[r²SCAN] W substituting for Al at the Σ3 (111)[1-10] symmetric tilt grain boundary in CsCl-type RuAl, GB solute coverage = 1.62 atoms nm⁻² (remark: the solute's site lies off the boundary plane): smallest distance between an tungsten atom and any ruthenium atom = 2.51 Å, smallest distance between an tungsten atom and any aluminum atom = 3.01 Å, Bader-analysis charge state of the tungsten solute (negative = electrons gained) = 0.86 e, expansion normal to the boundary relative to the clean boundary = 0.05 Å